Computed values

According to r2SCAN-D4//ωB97X-D3(BJ), the gas-phase ionizing electron–GeCl<sub>3</sub>(OCH<sub>2</sub>CF<sub>3</sub>) collision yielding GeCl<sub>3</sub> + OCH<sub>2</sub>CF<sub>3</sub>⁺ + 2e (fragment ion rearranged) (remark: not checked against measurements) has a thermochemical threshold energy at 0 K of 11.31 eV.